Computed values

With HSE06, we obtain for Co(i) in monoclinic HfO2 (P2_1/c, monoclinic) (most favourable atomic arrangement for each defect charge) (remark: not checked against measurements) a relaxation volume at charge +3, Fermi level at the top of the valence band of 7.6 Å^3 and a defect relaxation volume in charge state +3 at EF = E_CBM of 7.7 Å^3.
With r2SCAN, we obtain for V(Si)-B(Si) in Si (most favourable atomic arrangement for each defect charge) (remark: the spin is unsure) a relaxation volume at charge -1, Fermi level at the top of the valence band of -20.9 Å^3, a defect relaxation volume in charge state -1 at EF = E_CBM of -18.0 Å^3, a strain derivative of the defect formation energy, dE_f/dε, for biaxial tension in the (001) plane, q = -1, EF at the VBM of 160 meV/%, a minimum ∂E_form/∂ε over orientations, uniaxial tension along [110] with lateral relaxation, charge state -1, Fermi level at Ev of 53 meV/% and a max. dE_f/dε over orientations (uniaxial stress ∥ [110], tensile ε > 0, q = -1, EF = E_VBM) of 97 meV/%.